Calculated properties

Task: estimate the vdW-DF-cx result for trigonal Zn₂NI [P3m1, #156].
Answer: elastic constant C33 73.98 GPa, elastic constant C44 5.57 GPa and Voigt-Reuss-Hill Poisson ratio ν_VRH 0.330

Q: What does GGA-PBE give for Cu4OS [P-43m] (+2% uniaxial strain along [111]) (remark: doubtful)?
A: The applied uniaxial stress (σ > 0 for tension) is -0.177 GPa.

Task: estimate the HSE06@PBE result for perovskite ZnNaF₃ (+3% (001) biaxial strain).
Answer: calculated Eg^dir 6.253 eV

Q: What does GGA-PBEsol give for orthorhombic WTaO₅ [Amm2, #38]?
A: The mass density is 7.813 g/cm^3, the average nearest-neighbor distance is 1.920 angstrom, the lattice parameter a is 3.830 angstrom, the lattice constant b is 3.835 angstrom, the c-axis length is 12.87 angstrom and the mean Ta-site bond distance (CN = 6) is 1.997 angstrom.